DFT results

AlBInP₃(110) surface in Pmn2₁, no. 31, 10.5 Å slab | r²SCAN | ionization potential (IP): 5.0 eV
W2Mo3Se10, P substituting for Se (site 2 of 5) in a sheet, 1 in 20 | r²SCAN | ionization potential (IP): 5.4 eV